formula, symmetry, method, remark, calculated band gap [eV], measured
CaCu2P2, "I4/mmm, No. 139", r²SCAN, -, 0.00, -
Li7DyS5, "P2/m, No. 10", r²SCAN, 4f levels left out, 1.97, -
BaMnIrO6, P312, r²SCAN+U, -, 0.33, -
KCuS, P4/nmm, HSE06, -, 1.81, -
Ta5C3S4, "P3m1, No. 156", PBE, -, 0.00, -
SrY2S4, "Pnma, No. 62", r²SCANh, -, 2.82, band gap 3.1 eV (orthorhombic)
K2Mg(CO3)2, "R-3m, No. 166", HSE06, -, 6.17, -
NaAgIn2Te4, "I-4, No. 82", HSE06, -, 1.48, -
Li9NSe3, "Pm-3m, No. 221", r²SCAN, -, 2.77, -
Cs2MgF4, I4/mmm, r²SCAN0, -, 9.80, -
Be2NbN3, C2/c, r²SCAN, -, 1.65, -
LiClO4, "I41/amd, No. 141", r²SCAN, -, 6.75, -
Li4Ba5Cd2S9, "R3m, No. 160", HSE06, -, 2.76, -
AlSi4C4N, "R3m, No. 160", DD-r²SCANH, -, 2.53, -
Sr2ThTe4, I-42d, HSE06, -, 1.94, -
PdTeBr6, C2/c, r²SCAN+rVV10, -, 1.27, -